{"compound": "ZnMgGeSe4", "space_group": "I-4", "method": "r2SCAN with spin-orbit coupling", "spin-orbit split-off energy ΔSO (r2SCAN) [eV]": 0.378, "r2SCAN spin splitting at the valence band maximum [meV]": 23, "Rashba spin-orbit coupling strength at the top of the valence band in r2SCAN [eV Å]": 0.28, "r2SCAN share of the spin texture along one axis near the VBM [%]": 50, "overall uniaxial spin fraction at the valence band maximum in r²SCAN [%]": 50}